{"formula": "hafnium(IV) oxide (HfO2)", "sg": "No. 29", "case": "diffusion of the S_O-V_O complex, path: the lowest for long-range travel along one line, charge +2", "xc": "DFT-PBEsol", "remark": "a rival form or path lies close; not checked against measurements", "lowest principal value of the saddle's elastic dipole less the ground state's orientation average (positive if it expands the crystal) [eV]": -1.5, "middle principal value of the saddle's elastic dipole less the ground state's orientation average (positive if it expands the crystal) [eV]": 8.2, "highest principal value of the saddle's elastic dipole less the ground state's orientation average (positive if it expands the crystal) [eV]": 13.3}
{"formula": "OH-terminated α-cristobalite SiO2(101) bearing 4.9 single Si–OH groups per square nanometer", "case": "O atom (in CHCl3MoO2; bonded to C and Mo; accepting an H bond from O; one of 2 alike) of the adsorbed product of the step O-MoCl4* + HCOOH → O-MoCl3(O2CH)* + HCl (earlier: MoCl5 binds at O-H and loses Cl as HCl), surface concentration Γ = 0.61 nm⁻²", "xc": "r2SCAN+rVV10", "remark": "the product may have lower forms", "bond length O-C [Å]": 1.25, "bond length O-Mo [Å]": 2.22, "hydrogen-bond length from H to its acceptor (accepted from O) [Å]": 2.30, "height above the adsorbate-free surface's top heavy atom [Å]": 1.2}
{"formula": "aqueous [Zn(C4H4O6)(OH)(H2O)3]⁻", "case": "distorted trigonal bipyramidal, singlet, ligand bound by 1 carboxyl O, protonated at alcohol O ×2; ligand, in any protonation state: L-tartrate", "xc": "B3LYP-D4/C-PCM with no outer waters", "highest harmonic wavenumber [cm-1]": 3834}
{"formula": "bixbyite In2O3", "sg": "Ia-3", "case": "interstitial F, charge -1, atom: O with 4 In at 2.09 to 2.32 Å and 1 F at 2.45 Å, 2.4 Å from the defect", "xc": "PBEsol ΔSCF on r2SCAN geometries", "remark": "such values missed their lab check", "core-level O 1s binding-energy shift (relative to the perfect crystal) [eV]": -0.64}
{"formula": "α-Al2O3", "sg": "R-3c", "case": "H on O's site, charge -1, H relaxed off the site, like an interstitial beside a vacancy", "xc": "DFT-r2SCAN", "distance from H to O (the 3rd to 4th nearest O among the neighbors of H and of its starting site) [Å]": 2.18, "stretching force constant between H and O (the 3rd to 4th nearest O among the neighbors of H and of its starting site) [eV/Å²]": 3.8, "distance from H to O (the 5th nearest O among the neighbors of H and of its starting site) [Å]": 2.26, "stretching force constant between H and O (the 5th nearest O among the neighbors of H and of its starting site) [eV/Å²]": 3.3, "distance from H to Al (the 3rd nearest Al among the neighbors of H and of its starting site) [Å]": 2.53, "stretching force constant between H and Al (the 3rd nearest Al among the neighbors of H and of its starting site) [eV/Å²]": -0.1}
{"formula": "LaNiGa2", "sg": "No. 65", "case": "r2SCAN-optimized geometry with lattice parameters a < c < b", "xc": "LAK + Boltzmann transport with a constant mean free path", "remark": "the same calculation in r2SCAN missed its lab check; so anisotropic that a polycrystal's value can lie far from the mean", "ordinary weak-field Hall coefficient at 295 K (negative if electron-like) (field along a) [×10⁻¹⁰ m³/C]": -0.415, "ordinary weak-field Hall coefficient at 295 K (negative if electron-like) (field along b) [×10⁻¹⁰ m³/C]": 0.053, "ordinary weak-field Hall coefficient at 295 K (negative if electron-like) (field along c) [×10⁻¹⁰ m³/C]": 3.05, "ordinary weak-field Hall coefficient at 295 K (negative if electron-like) (averaged over directions) [×10⁻¹⁰ m³/C]": 0.896}
{"formula": "P21/c monoclinic phase of ZrO2 with In dopants on 3.12% of cation sites and Nb co-dopants on 3.12%", "case": "fully relaxed, single Zr30InNbO64 SQS", "xc": "r2SCAN+rVV10", "mean Bader charge of In [e]": 2.04, "mean Bader charge of Zr [e]": 2.68, "mean Bader charge of Nb [e]": 2.88, "mean Bader charge of O [e]": -1.33}
{"formula": "reaction Ir(C2H4)2(acac)(g) + 3 NH3(g) → Ir(s) + 2 C2H4(g) + 3 HCN(g) + 2 CO(g) + 13/2 H2(g)", "case": "acac: acetylacetonate", "xc": "ωB97M(2) with measured sublimation enthalpies", "remark": "the same calculation in ωB97M-V missed its lab check", "reaction enthalpy at 298 K [eV]": 7.64}
{"formula": "gaseous SiMe2", "case": "name: dimethylsilicon", "xc": "ωB97X-D3(BJ)", "zero-point energy [eV]": 1.948}
{"formula": "gaseous Mo(C2H4)(CO)5", "case": "name: pentacarbonyl(ethylene)molybdenum", "xc": "ωB97M-V//ωB97X-D3(BJ)", "Mo 4d share of the orbital emptied by vertical ionization [%]": 67, "O 2p share of the orbital emptied by vertical ionization [%]": 17, "C 2p share of the orbital emptied by vertical ionization [%]": 13, "root-mean-square radius of the orbital emptied by vertical ionization [Å]": 1.8}
{"formula": "N_O defect in a-In-Ga-Zn-O with a cation ratio of In:Ga:Zn = 4:1:1", "case": "per-site values, averaged", "xc": "DD-PBE0", "remark": "a learned potential made the glass; not checked against measurements, and a related check on crystals missed", "transition level below conduction band (+1/-1) [eV]": 0.81, "transition level above valence band (+1/-1) [eV]": 2.16}
{"formula": "monoclinic (P21/c) Hf0.5Zr0.5O2 where Y occupies 6.25% of the cation sites and F occupies 3.12% of the anion sites", "case": "fully relaxed, single Hf15Zr15Y2O62F2 SQS", "xc": "r2SCAN+rVV10", "effective coordination number of O": 3.4, "mean bond length of O [Å]": 2.139, "effective coordination number of F": 2.9, "mean bond length of F [Å]": 2.208}